Simulation summary

With RPBE on rescaled r2SCAN geometries, we obtain for oxygen trapped by the titanium vacancy in Ru1 Ti1 in Pm-3m (remark: not checked against measurements) a log10 of the vacancies per host atom needed to trap half of the O (100 °C) of -16.9, a log10 of the vacancies per host atom needed to trap half of the O (400 °C) of -9.8 and a log10 of the vacancies per host atom needed to trap half of the O (800 °C) of -6.5.
With PBEsol (partly with r2SCAN force constants) + T-matrix and Boltzmann transport, we obtain for P on Al's site in AlSb in F-43m (charge +1, 1 unpaired electron, no free-carrier scattering, 1e20 defects/cm³) (remark: the same calculation in r2SCAN missed its lab check on dopants that give free carriers; leaves out scattering by the defect's spin or reorientation; from a small supercell, whose images affect the defect strongly) a mean phonon-defect scattering rate from the mass change alone (0.5 THz) of 9.1e-05 ns⁻¹, a mean phonon-defect scattering rate from the mass change alone (1 THz) of 0.0021 ns⁻¹, a mean phonon-defect scattering rate from the mass change alone (1.5 THz) of 0.032 ns⁻¹, a mean phonon-defect scattering rate from the mass change alone (2 THz) of 0.11 ns⁻¹ and a mean phonon-defect scattering rate from the mass change alone (3 THz) of 0.038 ns⁻¹.
Calculations on W substituting for Si at an undissociated 60° dislocation in Si (silicon) in Fd-3m (Burgers vector 1/2⟨110⟩, line along ⟨110⟩, glide plane (111), core structure: glide set, with a 5/7 ring and its core atoms paired along the line, one defect per 15.4 Å of line) with HSE06 on r2SCAN geometries (remark: the same calculation in r2SCAN missed its lab check) yield a binding energy to the dislocation (positive if they attract, charge 0) of 1.11 eV.
With DFT-LDA, we obtain for tetragonal P42/nmc Hf0.5Zr0.5O2 with Si and Ce substituting 3.12% and 3.12% of the cations, respectively (zero pressure, one Hf15Zr15SiCeO64 SQS) (remark: the same calculation in r2SCAN+rVV10 missed its lab check; the tetragonal cell is distorted, and is tetragonal only on average) a mean static permittivity (at fixed strain) of 41.7, a lowest principal static permittivity (at fixed strain) of 21.5, a middle principal static permittivity (at fixed strain) of 45.4 and a highest principal static permittivity (at fixed strain) of 58.3.
With harmonic transition-state theory on r2SCAN+rVV10//rev-vdW-DF2, we obtain for the surface reaction Si2H6* → SiH3SiH2* + H* over NiSi(111) (Ni/Si termination) at an iPr-amd coverage of 1.3 per nm² (1.54 nm² cell, iPr-amd: N,N'-diisopropylacetamidinate) (remark: the same calculation in rev-vdW-DF2 missed its lab check on clean surfaces' barriers; an adsorbed state may be short-lived; the layer rearranges into a higher form than its reference, and a lower one may exist; the barrier may be far too high, as the top wasn't joined to the reactant; no saddle, as the path falls straight to the products) a log10 of the forward rate constant in s⁻¹ (200 °C) of 12.9, a log10 of the forward rate constant in s⁻¹ (300 °C) of 12.7 and a log10 of the forward rate constant in s⁻¹ (400 °C) of 12.6.
With r2SCAN on r2SCAN+rVV10 geometries, we obtain for a C atom (in C8H10O2Ru; bonded to 3 C and Ru; one of 2 alike) of the adsorbed product of the step Ru(dmbd)(CO)3 → Ru(dmbd)(CO)2* + CO* (dmbd = 2,3-dimethylbutadiene) on (111) surface of platinum with 25% of its fcc hollows occupied by oxygen in a 2×2 superstructure (areal coverage of 0.94 per square nanometer) (remark: the program warned about the relaxation's electronic state; the product may have lower forms) a Bader charge of C (ground state) of -0.12 e, a Bader charge of C (with the core hole, counting its charge) of -1.19 e, an adsorbate's gain of Bader electrons with the core hole (which overstates the charge transfer) of 0.82 and a range of the initial-state C 1s shifts over the like atoms (highest less lowest) of 0.11 eV.
Calculations on an O atom (neighbours Ga at 1.85 Å (which has 4 O), Ga at 1.87 Å (4 O), Ga at 1.93 Å (4 O)) in a-Ga2O3 (no defects, quench #6, broadening = 1 eV, energy calibrated to expt. ZnO peak) with r2SCAN with half a core hole (remark: such values missed their lab check; a learned potential made the glass) yield an onset of the O K-edge absorption (where the cross-section reaches 0.25 Mb) of 533.30 eV, a centroid of the O K-edge absorption (over 528 to 548 eV) of 539.37 eV, a peak energy of the O K-edge absorption (1st of 3 peaks) of 534.7 eV, a peak energy of the O K-edge absorption (2nd of 3 peaks) of 537.8 eV and a peak energy of the O K-edge absorption (3rd of 3 peaks) of 542.8 eV.
With r2SCAN meta-GGA, we obtain for K on Al's site in wurtzite AlN in P63mc (charge -2) a Bader charge of N (mean over 4 atoms 2.4 Å from the defect's centre) of -2.32 e, a Bader charge of Al (mean over 6 atoms 3.1 Å from the defect's centre) of 2.39 e, a Bader charge of Al (mean over 6 atoms 3.2 Å from the defect's centre) of 2.39 e, a Bader charge of N (one atom 3.2 Å from the defect's centre) of -2.40 e and a Bader charge of Al (one atom 4.6 Å from the defect's centre) of 2.42 e.
With r2SCAN meta-GGA, we obtain for Ti substituting for Ru at the Σ7 (321)[-111] symmetric tilt grain boundary in CsCl-type RuAl (substituting on the most open Ru site, one solute atom per 1.00 nm²) (remark: not checked against measurements) a segregation energy from a substitutional site in bulk RuAl (negative if bound) of -0.26 eV.
With r2SCAN meta-GGA, we obtain for the F-43m ZnSe host with iodine incorporated at 1.56% of the selenium lattice positions (3.4×10²⁰ cm⁻³) (periodically repeated neutral dopants, lattice constants fixed at the undoped r2SCAN values) (remark: not checked against measurements) a change from spin-orbit coupling in the Fermi level's depth in the band (undoped host with as many electrons in rigid bands) of 0.003 eV.
With r2SCAN+rVV10 with HSE06 band edges, we obtain for Sn_Cd in Cd1 Mg3 Te4 in P-43m (alloy with ordered site occupancies) a zero phonon line (electron capture at charge +1) of 1.46 eV, a relaxation energy (electron capture at charge +1) of 0.31 eV, a mean phonon energy (electron capture at charge +1) of 22 meV, a lower bound on the Huang Rhys factor (electron capture at charge +1) of 13.9, a classical barrier to nonradiative capture (electron capture at charge +1) of 1.07 eV and an emission width at 300 K (electron capture at charge +1) of 0.31 eV.
Calculations on vacancy-assisted Li migration in ZrB2 (zirconium diboride) in P6/mmm (substitutional on the Zr site, paired with V_Zr) with RPBE on r2SCAN geometries (remark: not checked against measurements; a lower, disordered structure isn't counted; activation energies built on it missed their lab check) yield a migration barrier (within the (001) plane) of 4.32 eV, a upper bound on the migration barrier (in all three dimensions) of 7.72 eV and a top of the highest hop in which the guest moves (above the lowest guest-vacancy pair) of 1.24 eV.
With optB88-vdW on rev-vdW-DF2 geometries, we obtain for an ordered monolayer of the carboxylic acid C11H5F17O2 (R-COOH → RCOO* + ½ H2, R = 1H,1H,2H,2H-perfluorodecyl) on bare ZrN(100) (3.18 molecules per nm², 2 per cell) (remark: not checked against measurements; noisy by about 0.05 eV) a work function of the uncoated surface of 2.70 eV.
With HSE06 hybrid DFT, we obtain for an O vacancy with added H and OH near the interface of SiO2 on Si(001) (model 3) (a-SiO2 side of interface 1, d = 1.8 Å) (remark: one site in one model; shallow levels aren't counted; a lower structure may be missing; its depth differs with its charge) a stable charge across the gap of Si of 0.00 e.
With DD-r2SCAN, we obtain for the (Y_Hf + W_Hf) complex in monoclinic hafnium oxide (lowest-energy configuration for each charge state) (remark: not checked against measurements) a relaxation volume (charge -1, Fermi level at the valence band top) of 5.7 Å³ and a relaxation volume (charge -1, Fermi level at the conduction band bottom) of 4.4 Å³.
With PBEsol on HSE06 geometries, we obtain for Mg on Ga's site next to Mn on Ga's site in wurtzite GaN in P63mc (charge +1, spin 1, about Cs symmetry, nucleus: Ga with 4 N at 1.89 to 2.06 Å, 3.24 Å from the atom with the most spin, mean of 2 alike) (remark: the isotropic part lacks core polarization) an isotropic ⁶⁹Ga hyperfine coupling a of 24.4 MHz and an axial ⁶⁹Ga hyperfine coupling b (A∥ = a + 2b) of 2.17 MHz.
With binary-encounter-Bethe (BEB) theory on G0W0 levels//ωB97X-D3(BJ), we obtain for gaseous GaCl2(OtBu) (name: (tert-butoxo)dichlorogallium) (remark: not checked against measurements) an electron energy at the peak of the ionization cross section of 76 eV.
With r2SCAN+rVV10, we obtain for one NH3 molecule in amorphous Si40O70 cell representing SiOₓ at x = 1.75 (at one cell's bottleneck, in a ring of 7 Si and 6 O atoms, centred 2.39 Å from the nearest atom of the undisturbed glass, closest contact H to O 2.02 Å, at the transition state) (remark: the glass is a bond-switching model) a Bader charge of the molecule of 0.01 e, a longest bond length in the molecule of 1.021 Å, a largest displacement of an atom of the glass of 0.32 Å and a strain energy of the glass of 0.37 eV.
With r2SCAN meta-GGA, we obtain for an O atom (bonded to 4 In; 3.96 Å from the defect) at interstitial H (charge -1; as a hydroxyl; nearest metals Zn at 2.4 Å, In at 2.5 Å, Zn at 2.7 Å, In at 2.8 Å and In at 3.0 Å) in amorphous In-Ga-Zn-O (In:Ga:Zn = 4:1:1) (remark: such values missed their lab check; a learned potential made the glass; it may ionize in a larger cell; metals trap two of the electrons, and in HSE06 such forms are almost never as stable as charge +1) a quadrupole coupling C_Q of ¹⁷O of -2.84 MHz and a field-gradient asymmetry η of 0.34.
With LDA on PBEsol geometries, we obtain for randomly placed Lu atoms on Si sites in LuSi in Cmcm (6.2 per 100 lattice sites, or 12% of the Si sites) (remark: many defects may have changed form on relaxing; a cell changed shape, which a film might not allow) a density of states at the Fermi level of 0.61 states/(eV atom).
With rev-vdW-DF2, we obtain for CoH(PF3)4* → CoH(PF3)3* + PF3* on the (100) face of CoSi, Co/Si-terminated, with 2.6 PF3 nm⁻² preadsorbed (supercell area of 1.56 nm²) (remark: this method missed its lab check on clean surfaces' barriers; any barrier to entering the layer is left out; an earlier saddle may be higher) an energy of the transition state relative to the gas-phase reactant of -0.68 eV.
With ωB97M-V/SMD//B3LYP-D4, we obtain for aqueous Si-O bond rupture in the Si(NH2)2(OH)-OSiH3 cluster model of Si oxynitride with H3PO4 and H3O⁺ as co-reactants (3 additional explicit water molecules, 1 M preassociated etchant, associative pathway) (remark: this method missed its lab check; probably overstates the barrier, as another protonated group would leave first) a gas-phase electronic part of the Gibbs energy barrier at 25 °C of 30.9 kJ/mol, a continuum solvation part of the Gibbs energy barrier at 25 °C of 4.7 kJ/mol, a zero-point part of the Gibbs energy barrier at 25 °C of 3.4 kJ/mol, a thermal enthalpy part of the Gibbs energy barrier at 25 °C of -4.3 kJ/mol and an entropic (-TΔS) part of the Gibbs energy barrier at 25 °C of 10.9 kJ/mol.
Calculations on the recoil ejection of Mo from the surface of 1L MoS2 with 1.4 Cl_S substitutions per nm² (outward normal recoil of Mo (5 Mo-S, 1 Mo-Cl surface bonds, depth 1.77 Å below the top atom), cell area 1.40 nm², 0 K) with r2SCAN+rVV10 on r2SCAN geometries (remark: not checked against measurements) yield a frozen-atom removal energy (to take neutral Mo far away with every atom frozen) of 11.33 eV.
Calculations on the recoil ejection of MoN from the surface of initially adsorbate-free Mo(110) slab with N added at an areal density of 7.2 nm⁻² (outward-normal kick to the whole MoN group incl. shared ligands, 10 Mo-Mo, 1 Mo-N and 2 N-Mo bonds to the surface, Mo 1.01 Å below the highest atom, 0.84 nm² cell, 0 K) with r2SCAN molecular dynamics (remark: this method missed its lab check on differences between elements' cohesive energies; it probably has to squeeze past another atom; the threshold for a recoil of one of its atoms alone could be quite different) yield a threshold recoil energy (at which the Mo leaves as Mo) of 16.0 eV.